Simulation summary

According to HSE06 hybrid DFT, interstitial W in In4AsP3 [P-43m] (an ordered alloy) (remark: a lower state may be missing; this method missed its lab check on levels) has a zero-phonon energy for hole capture at a centre of charge +1 of 0.76 eV, a lattice relaxation energy for hole capture by the +1 charge state of 0.25 eV, an average vibrational quantum for hole capture by a center of charge +1 of 28 meV, a lower bound on the Huang–Rhys factor S for hole capture in charge state +1 of 8.9, a ΔE_b (classical, nonradiative hole capture, q = +1) of 0.26 eV and an emission peak energy for radiative hole capture in charge state +1 of 0.51 eV.
According to HSE06 hybrid DFT, the point defect C_W in 2H-S₂W [P6₃/mmc, no. 194] has a zero-phonon line for electron capture in charge state 0 of 1.02 eV, a relaxation energy for electron capture in charge state 0 of 0.06 eV, a photoluminescence peak energy for radiative recombination of a conduction-band electron with the defect in charge state 0 of 0.96 eV and a PL FWHM (300 K, electron capture, initial charge 0) of 0.13 eV.
At the HSE06 hybrid DFT level, P on B's site in cubic BAs [F-43m] shows a zero-phonon energy for hole capture at a centre of charge +1 of 0.94 eV.
According to r2SCAN with HSE06 band edges + a polaron self-interaction correction, the point defect Ba_Zr in zirconium oxide ZrO₂ [Pca2₁, no. 29] has a zero-phonon line for electron capture in charge state -1 of 4.01 eV, a relaxation energy for electron capture in charge state -1 of 1.20 eV, a ⟨ħω⟩ (e⁻ capture, initial q = -1) of 68 meV, a Huang–Rhys factor S (lower bound, electron capture, q = -1) of 17.6, a classical energy barrier to non-radiative electron capture by the defect in charge state -1 of 1.63 eV and a PL FWHM (300 K, electron capture, initial charge -1) of 0.73 eV.
At the DD-RSH-CAM level, the point defect Er_Zr in O₄SiZr [I4₁/amd, no. 141] (remark: a lower state may be missing; a charge may not be stable; this method missed its lab check on levels) shows a zero-phonon line for electron capture in charge state 0 of 6.55 eV, a relaxation energy for electron capture in charge state 0 of 1.51 eV, a ⟨ħω⟩ (e⁻ capture, initial q = 0) of 77 meV, a Huang–Rhys factor S (lower bound, electron capture, q = 0) of 19.6, a classical energy barrier to non-radiative electron capture by the defect in charge state 0 of 4.22 eV and a photoluminescence peak energy for radiative recombination of a conduction-band electron with the defect in charge state 0 of 5.04 eV.
At the r2SCAN with HSE06 band edges level, the point defect Ti_Zn in zinc-blende SeZn (remark: this method missed its lab check on levels) shows a zero-phonon energy for hole capture at a centre of charge 0 of 1.48 eV, a lattice relaxation energy for hole capture by the 0 charge state of 0.31 eV, an average vibrational quantum for hole capture by a center of charge 0 of 25 meV, a lower bound on the Huang–Rhys factor S for hole capture in charge state 0 of 12.5, a ΔE_b (classical, nonradiative hole capture, q = 0) of 1.12 eV and a photoluminescence linewidth at 300 K for recombination of a valence-band hole with the defect in charge state 0 of 0.31 eV.
According to r2SCAN with HSE06 band edges, P on O's site in Si2ON2 [Cmc21] (remark: this method missed its lab check on levels) has a zero-phonon line for electron capture in charge state 0 of 3.55 eV, a relaxation energy for electron capture in charge state 0 of 0.98 eV, a ⟨ħω⟩ (e⁻ capture, initial q = 0) of 72 meV, a Huang–Rhys factor S (lower bound, electron capture, q = 0) of 13.5, a classical energy barrier to non-radiative electron capture by the defect in charge state 0 of 1.70 eV and a PL FWHM (300 K, electron capture, initial charge 0) of 0.66 eV.
According to DD-RSH-CAM, the point defect Tiᵢ in wurtzite GaN [P6₃mc, no. 186] (remark: a lower state may be missing; this method missed its lab check on levels) has a zero-phonon energy for hole capture at a centre of charge +2 of 2.25 eV, a lattice relaxation energy for hole capture by the +2 charge state of 0.94 eV, an average vibrational quantum for hole capture by a center of charge +2 of 63 meV, a ΔE_b (classical, nonradiative hole capture, q = +2) of 0.46 eV, an emission peak energy for radiative hole capture in charge state +2 of 1.31 eV and a photoluminescence linewidth at 300 K for recombination of a valence-band hole with the defect in charge state +2 of 0.63 eV.
According to DD-RSH-CAM, the point defect La_B in zinc-blende BP [F4̄3m, no. 216] (remark: not converged with the cell's size) has a zero-phonon line for electron capture in charge state +1 of 1.41 eV.
According to r2SCAN with HSE06 band edges, As on O's site in ZnInGaO4 [R3m] (on the 3a site with 1 Ga + 3 Zn neighbours at a mean 1.98 Å) (remark: this method missed its lab check on levels) has a zero-phonon energy for hole capture at a centre of charge -1 of 2.63 eV, a lattice relaxation energy for hole capture by the -1 charge state of 0.64 eV, an average vibrational quantum for hole capture by a center of charge -1 of 50 meV, a lower bound on the Huang–Rhys factor S for hole capture in charge state -1 of 12.8, a ΔE_b (classical, nonradiative hole capture, q = -1) of 1.56 eV and a photoluminescence linewidth at 300 K for recombination of a valence-band hole with the defect in charge state -1 of 0.49 eV.
According to DD-RSH-CAM, Sb on Zn's site in ZnTe [F-43m] has a zero-phonon energy for hole capture at a centre of charge 0 of 1.48 eV, a lattice relaxation energy for hole capture by the 0 charge state of 0.38 eV, an average vibrational quantum for hole capture by a center of charge 0 of 11 meV, a lower bound on the Huang–Rhys factor S for hole capture in charge state 0 of 33.8, a ΔE_b (classical, nonradiative hole capture, q = 0) of 0.79 eV and an emission peak energy for radiative hole capture in charge state 0 of 1.10 eV.
According to r2SCAN with HSE06 band edges, the point defect Li_Si in GeSi₃ [P4̄m2, no. 115] (ordered alloy, host site 2g (neighbors: 2 × Si, 2 × Ge, ⟨d⟩ = 2.38 Å)) (remark: a charge may not be stable; this method missed its lab check on levels) has a zero-phonon energy for hole capture at a centre of charge -1 of 0.67 eV, a lattice relaxation energy for hole capture by the -1 charge state of 0.16 eV, an average vibrational quantum for hole capture by a center of charge -1 of 27 meV, a lower bound on the Huang–Rhys factor S for hole capture in charge state -1 of 5.8, a ΔE_b (classical, nonradiative hole capture, q = -1) of 0.43 eV and a photoluminescence linewidth at 300 K for recombination of a valence-band hole with the defect in charge state -1 of 0.22 eV.